First-principles data

At the SevenNet-0 (machine-learned potential) level, trigonal BiPdBaO₆ (P312) (remark: without LO-TO splitting) shows a top optical phonon of 568 cm⁻¹.
At the r²SCAN level, cubic SnPtY (F4̄3m) (remark: without LO-TO splitting) shows a top optical phonon of 175 cm⁻¹.